DFT results

When a Ge vacancy near the interface of SiO2 on Ge(001) (7.7 Å into the Ge from interface 1, at a site bonded to 4 Ge) is calculated with r2SCAN meta-GGA (remark: one site in one model; not converged with the cell's size; the same calculation in HSE06 missed its lab check), the effective correlation energy U (negative for negative-U behavior), charge state 0 is 0.28 eV, the effective correlation energy U (negative for negative-U behavior), charge state -1 is 0.15 eV, the effective correlation energy U (negative for negative-U behavior), charge state -2 is 0.54 eV and the effective correlation energy U (negative for negative-U behavior), charge state -3 is 0.27 eV.
We ran optB88-vdW//rev-vdW-DF2 on the TiSi₂(131) surface step SiCl₂F(ad) → SiCl₂(ad) + F(ad) (Strukturbericht C54, Si/Ti-terminated, cell edges a < b < c) (remark: the same calculation in rev-vdW-DF2 missed its lab check; no saddle, as the path falls straight to the products; further bonds break past the saddle) and found that its energy of the highest point on the proposed path relative to the adsorbed reactant is 0.20 eV.
When the reaction Mo(CH2CHCH2)Cp(CO)2* → Mo(CH2CCH2)Cp(CO)2* + H* on Mo(321) precovered with 10.8 H per nm² (surface cell area 1.67 nm²) is calculated with optB88-vdW//rev-vdW-DF2 (remark: the same calculation in rev-vdW-DF2 missed its lab check on clean surfaces' barriers; the barrier may be too low, as DFT didn't follow the whole path; the clean surface was searched harder than the layer; the top lies below the separated reactants or products), the ΔE_TS relative to the clean surface (gas-phase reference for both) is 2.26 eV.
When boron incorporated on the gallium sublattice complexed with manganese incorporated on the gallium sublattice in gallium nitride (charge +2, spin 1, about Cs symmetry, nucleus: N with 1 Mn at 1.69 Å and 2 Ga at 2.00 Å, 1.69 Å from the atom with the most spin) is calculated with PBEsol on HSE06 geometries, the isotropic ¹⁴N hfcc is -1.32 MHz, the axial part b of the ¹⁴N hyperfine interaction (A∥ = a_iso + 2b) is -1.43 MHz, the ¹⁴N nuclear quadrupole coupling constant is 0.41 MHz and the Voronoi spin population of the atom is 0.042 electrons.
We ran HSE06 ΔSCF on r²SCAN+rVV10 geometries on a C atom (in C2H2; bonded to H and C, and to Cl of the surface) of reacted C2H2 (turned into C2H2Cl (with Cl from the slab, on Si)) on silicon (100) surface in the 2×1 reconstruction with one chlorine atom bonded to each dimer atom (adsorbed at a surface density of 0.85 × 10¹⁴ per cm²) (remark: not checked against measurements; other products may be lower; less sure, as electrons probably drifted into a level that the hole pulls down) and found that its BE(C 1s) − BE(C 1s of C bonded to H and C in gaseous C₂H₂) is -0.52 eV.
When a surface Zn atom (bonded to 4 O, and to I of the adsorbate; 1.1 Å below the adsorbate-free surface's top heavy atom) beside the adsorbed product of the step O-H* + SnI4 → O-SnI3* + HI on hydroxylated w-ZnO(0001) with a bridging OH coverage of 5.6 nm⁻² (adsorbed at a surface density of 0.92 × 10¹⁴ per cm²) is calculated with HSE06 ΔSCF on r²SCAN+rVV10 geometries (remark: its lab check passed, but had no case like this; the slab has an unscreened polarization field; the slab's own field lowers the top's lines by roughly 0.2 eV against the substrate's; its calibration, in a metal, may not carry over; the product may have lower forms), the E_B(Zn 2p3/2) (adsorbate-free surface E_vac = 0, calibrated to one experimental line) is 1024.52 eV.
When an O atom (bonded to 4 Zn at 1.95 to 2.06 Å) in amorphous In-Zn oxide (In:Zn = 1:2) (defect-free, quenched sample 4) is calculated with r2SCAN meta-GGA (remark: such values missed their lab check; a learned potential made the glass), the C_Q(¹⁷O) is 2.09 MHz and the electric-field-gradient (EFG) asymmetry η is 0.55.
We ran HSE06 hybrid DFT on interstitial O atom in the vicinity of the SiO₂/Si₃N₄ interface (within amorphous SiO₂, 3.0 Å off interface 1, attached to 2 Si in charge state q = 0, to 2 Si in charge state q = -2) (remark: one site in one model) and found that its M_tot (spin) for charge state -2 is 0.00 Bohr magnetons, its minimum bond length at the O atom (O–Si bond), charge state -2 is 1.585 Å and its q_IAO(O), charge state -2 is -0.93 e.